Calculations on BaMg2Si2(101) surface (I4/mmm) (outermost layer a half-occupied layer of Ba, subsurface Mg) with r²SCAN yield a displacement of surface barium atoms away from the middle of the slab of -0.19 angstrom. Calculations on ErAu(110) surface (Pm-3m) (outermost layer ErAu, subsurface ErAu) with r²SCAN yield a displacement of surface gold atoms away from the middle of the slab of -0.21 angstrom and a displacement of surface erbium atoms away from the middle of the slab of 0.04 angstrom.